DFT-r2SCAN run on A15 Cr3Rh, Y incorporated on the Rh sublattice, 12.5% Y doping finished: near-Fermi-level density of states (DOS, window half-width ≈ 0.4 eV) = 1.257 states/eV per atom